Simulation summary

gas-phase dissociation SeMe(OSiMe3) → Se(OSiMe3) + CH3; r2SCAN-D4//ωB97X-D3(BJ) (remark: not checked against measurements); bond dissociation energy at 0 K: 2.38 eV